Simulation summary

- ZrB$_2$ (zirconium boride) (P6/mmm), Au hopping between interstitial positions: r2SCAN meta-GGA q$_{Bader}$(Au) at the transition state -1.31 e, Au magnetic moment at the saddle point 0 μ_B, defect relaxation volume in the saddle-point configuration 32.1 Å^3, minimum Au-B distance at the transition state 1.86 Å, minimum Au-Zr distance at the transition state 2.40 Å